| Compound | Space group | Case | Theory | Remark | Surface energy [J/m²] | observed |
|---|---|---|---|---|---|---|
| wurtzite InN | P63mc | (10-10) surface, 12.3 Å film | r2SCAN | doubtful: it includes the strain energy of another functional's geometry | 1.46 | - |
| delafossite CuRhO2 | R-3m, No. 166 | (11-20)-oriented surface, 9.2 Å film | PET-OMAD-S (machine-learned potential) | - | 1.42 | - |
| HfZrO4 | P21/c | (001) surface, 10.7 Å film | SevenNet-0 (machine-learned potential) | - | 1.24 | - |
| tungsten dinitride | P6_3/mmc, No. 194 | (11-20)-oriented surface, 5.9 Å film | PBE | - | 3.25 | - |
| ordered NiGe0.5Si0.5 | Pmc2_1, No. 26 | (010)-oriented surface, 16.9 Å film | optB88-vdW | doubtful: it includes the strain energy of another functional's geometry | 2.01 | - |
| sylvite (muriate of potash) | - | (001)-oriented surface, 18.7 Å film | PBE+D3 | doubtful: it includes the strain energy of another functional's geometry | 0.23 | surface energy 0.11 J/m² (single crystal, (001) face, 298 K, in air, cleavage) |
| theta-aluminum(III) oxide | - | (100)-oriented surface, 11.5 Å film | PBE+D3 | doubtful: it includes the strain energy of another functional's geometry | 0.97 | Al2O3 (phase not stated): mean surface energy 0.905 J/m² (polycrystal) |
| CuPt-ordered GaAlAs2 | R3m | (11-20) surface, 4.0 Å film | PET-OMat-S (machine-learned potential) | - | 0.52 | - |
| ordered SrCaSi0.5Ge0.5 | Pmn2_1, No. 31 | (100)-oriented surface, 7.4 Å film | PBE | doubtful: it includes the strain energy of another functional's geometry | 0.86 | - |
| iridium ditelluride | P-3m1, No. 164 | (11-20)-oriented surface, 9.8 Å film | PBE | - | 0.80 | - |
| rutile vanadium(IV) oxide | P4_2/mnm, No. 136 | (100)-oriented surface, 4.5 Å film | RPBE | doubtful: it includes the strain energy of another functional's geometry | 0.42 | - |
| Ni2TlS2 | I4/mmm, No. 139 | (101)-oriented surface, 7.1 Å film | PET-MAD-S 1.6 (machine-learned potential) | - | 0.44 | - |
| WMoC | P21/c | (001) surface, 9.1 Å film | LDA | doubtful: it includes the strain energy of another functional's geometry | 3.74 | - |
| BeZnSTe | Cm, No. 8 | (010)-oriented surface, 9.7 Å film | PBEsol | - | 0.35 | - |
| copper chromium disulfide | R3m, No. 160 | (11-20)-oriented surface, 3.5 Å film | PBEsol | - | 0.56 | - |
| Te2Se | C2 | (100) surface, 10.8 Å film | r2SCAN | doubtful: it includes the strain energy of another functional's geometry | 0.08 | - |
| In3P2Sb | Imm2, No. 44 | (010)-oriented surface, 19.3 Å film | PBEsol+D3(BJ) | - | 0.95 | - |
| D019 WCo3 | P6_3/mmc, No. 194 | (0001)-oriented surface, 8.2 Å film | PET-OMat-S (machine-learned potential) | - | 2.63 | - |
| YAlN2 | R3m, No. 160 | (11-20)-oriented surface, 5.1 Å film | PBE | - | 1.03 | - |
| HfZrCN | P2_1/m, No. 11 | (010)-oriented surface, 4.9 Å film | PBE | doubtful: it includes the strain energy of another functional's geometry | 3.33 | - |
| MgS2 | R-3m, No. 166 | (11-20)-oriented surface, 10.0 Å film | r2SCAN | - | 0.68 | - |
| PtAu5 | C2/m, No. 12 | (100)-oriented surface, 14.2 Å film | EAM (force field) | - | 0.33 | - |
| Ca2Ag7 | Cmcm, No. 63 | (001)-oriented surface, 7.1 Å film | PET-OMat-S (machine-learned potential) | - | 0.71 | - |
| InAlSb2 | P3m1 | (11-20) surface, 6.8 Å film | PBEsol | doubtful: it includes the strain energy of another functional's geometry | 0.48 | - |
| ordered In0.2Ga0.2Al0.6As | R3m, No. 160 | (11-20)-oriented surface, 8.2 Å film | LDA | doubtful: it includes the strain energy of another functional's geometry | 0.77 | - |
| dibarium nitride | R-3m, No. 166 | (11-20)-oriented surface, 7.9 Å film | PET-OMat-S (machine-learned potential) | - | 0.12 | - |
| TiZrN2 | P4/mmm | (110) surface, 6.6 Å film | r2SCAN | - | 1.46 | - |
| ordered Hf0.75Zr0.25 | P-6m2, No. 187 | (11-20)-oriented surface, 4.8 Å film | PBE | - | 1.77 | - |
| Cs3Rb3Cl3IBr2 | Cmm2, No. 35 | (010)-oriented surface, 8.7 Å film | PBEsol | - | 0.17 | - |
| geikielite (magnesium titanium trioxide) | - | (11-20)-oriented surface, 5.1 Å film | PBEsol | - | 1.26 | - |
| Mg2Cd | Cmcm | (001) surface, 12.6 Å film | PBE | - | 0.54 | - |
| SrSO3 | P21/m | (010) surface, 10.5 Å film | PBEsol | - | 0.57 | - |